According to hybrid DFT (HSE06), the Sn_Hf–W_Hf pair in monoclinic hafnium oxide (charge 0, spin 1, about C1 symmetry, nucleus: Hf with 7 O at 2.05 to 2.24 Å, 3.56 Å from the atom with the most spin, mean of 2 alike) (remark: hardly checked against measurements for such a metal; the isotropic part lacks core polarization) has a ¹⁷⁷Hf isotropic hyperfine parameter a_iso of 4.87 MHz and a dipolar ¹⁷⁷Hf hyperfine coupling constant T (A∥ = a_iso + 2T) of 0.23 MHz.